Calculated properties

ZrAl (Cmcm), Zr vacancy
functional: r2SCAN + dilute-defect thermodynamics
remark: not checked against measurements
low-temperature effective formation energy at exact stoichiometry: 3.07 eV

[TeO(OH)2(H2O)2] in aqueous solution, square pyramidal, singlet
functional: ωB97M-V/SMD//B3LYP-D4 with 12 explicit outer waters
net IAO charge on the outer-sphere waters: -0.01 e

gas-phase dissociative ionization e⁻ + GaMe(OMe) → GaMe + OCH3⁺ (rearranged) + 2 e⁻
functional: CCSD(T)//ωB97X-D3(BJ)
remark: not checked against measurements
thermodynamic energy threshold E_thr at 0 K: 9.49 eV

diamond cubic silicon, defect pair of a C substitutional and a N interstitial, charge -1, Cs symmetry, local vibrational mode: the 5th highest of 5
functional: DFT (r2SCAN)
harmonic frequency: 580 cm⁻¹
ω_harm (¹²C → ¹³C at the defect's C): 563 cm⁻¹

Ru(C6H6)(chd) adsorbed on Ru(10-15), chd: 1,3-cyclohexadiene
functional: detailed balance with unit sticking on r2SCAN+rVV10//rev-vdW-DF2
remark: the same calculation in rev-vdW-DF2 missed its lab check on binding energies; some starts fell apart, so it may be short-lived
log10(k_des/s⁻¹) at 200 °C: -32.3
log10(k_des/s⁻¹) at 300 °C: -23.5
log10(k_des/s⁻¹) at 400 °C: -17.3

clean Mo(110), reaction C4H9S* → C4H9* + S* at a full inhibitor layer of butanethiol (bound by BuSH → C4H9S* + ½ H2; 5.9 per nm²), slab cell with a surface area of 1.54 nm²
functional: RPBE//r2SCAN+rVV10
remark: r2SCAN+rVV10 missed its lab check on layers' densities and losses; a structure isn't fully relaxed
Ea: 1.02 eV

Pd2Mo3N (No. 213), geometry optimized at the r²SCAN level
functional: hybrid DFT (HSE06)
ρ₀λ product (constant mean free path approximation): 52.5 ×10⁻¹⁶ Ω m²

amorphous indium gallium zinc oxide with an atomic ratio of In:Ga:Zn = 1:1:2, H atom (neighbours Ga at 1.66 Å (which has 3 O), Zn at 1.77 Å (3 O); nearest O at 2.79 and 2.84 Å) at an O vacancy holding one H (charge +1; as H on metal; the missing O was bonded to 1 Ga and 2 Zn; nearest metals Ga at 1.8 Å, Zn at 2.0 Å, Zn at 2.5 Å, Zn at 3.5 Å and Zn at 3.7 Å)
functional: DFT (r2SCAN)
remark: such values missed their lab check, which had only other elements; a learned potential made the glass
nuclear quadrupole coupling constant C_Q of ²H: 0.068 MHz
quadrupolar asymmetry parameter ηQ: 0.27